{"formula": "substitutional Cu on the Al sublattice at the Al₃Sc(111)/Si-terminated 3C-SiC(111) coincidence interface", "case": "on the most strongly compressed Al site, 1.16 nm²/solute, 4:13 matched surface cells, rotated 13.9°, SiC strained by 4.1%/4.1%", "xc": "r²SCAN", "remark": "not checked against measurements; an idealized interface, with no sites tried inside the SiC", "energy of the segregated solute minus that of the solute on a substitutional site in bulk Al₃Sc [eV]": 0.21}